2H-WTe$_{2}$, sheet, 4 layers
functional: rev-vdW-DF2
effective mass of electrons: 0.44 mₑ

GaLiCs$_{2}$Cl$_{6}$ in R-3m, #166
functional: PBEsol
effective mass of electrons: 0.77 mₑ

Bi$_{2}$Na$_{2}$SO$_{3}$ in Imm2, #44
functional: PBE
effective mass of electrons: 0.57 mₑ

CdZnMgO$_{3}$ in Cm, #8
functional: PBE
effective mass of electrons: 0.19 mₑ